[harmonic transition-state theory on RPBE//rev-vdW-DF2] reaction Rh(cyclo[CH2CH2CHCHCH2CHCHCH])(EtCp)* → Rh(EtCp)* + cyclo[CH2CH2CHCHCH2CHCHCH]* on Rh(111) (remark: DFT didn't follow the whole path): log10 of the forward rate constant in s⁻¹ (200 °C) = 0.1, log10 of the forward rate constant in s⁻¹ (300 °C) = 2.3, log10 of the forward rate constant in s⁻¹ (400 °C) = 3.9, log10 of the backward rate constant in s⁻¹ (300 °C, per site at unit coverages) = -5.5
[DFT (PBEsol)] wurtzite Al0.67Sc0.33N in which Be replaces 18.8% of the cations and 6.25% of the N sites are left vacant for charge compensation, stress-free, one quasi-random Al23Sc16Be9N45 cell (remark: the same calculation in r2SCAN+rVV10 missed its lab check): optical permittivity perpendicular to c = 5.44, optical permittivity along c = 5.81
[r2SCAN + T-matrix and Boltzmann transport] zinc-blende Ge0.5Si0.5, Ni interstitial, ordered model, neutral, 1e20 defects/cm³ (remark: this method missed its lab check; the real, disordered material conducts heat much less well; rough, as an atom is too loosely held to be harmonic): mean phonon-defect scattering rate (0.5 THz) = 0.0095 ns⁻¹, mean phonon-defect scattering rate (1 THz) = 0.20 ns⁻¹, mean phonon-defect scattering rate (1.5 THz) = 3.6 ns⁻¹, mean phonon-defect scattering rate (2 THz) = 8.5 ns⁻¹, mean phonon-defect scattering rate (3 THz) = 51 ns⁻¹, mean phonon-defect scattering rate (4 THz) = 70 ns⁻¹
[HSE06-D3(BJ)//r2SCAN+rVV10] otherwise clean Si(001)-2×1, with one Ga atom in the nearest like top site that isn't bonded to the site, reaction Cl* + H* → HCl(g) (recombinative desorption) at neighbouring atoms of two dimers in one row (Si-Cl and Si-H), 2.36 nm² cell (remark: r2SCAN+rVV10 missed its lab check on barriers; the saddle may be that of another motion): activation barrier = 2.39 eV, reverse barrier (from the adsorbed products) = 0.13 eV, overall barrier (largest rise from any state to a later one, desorption included) = 2.70 eV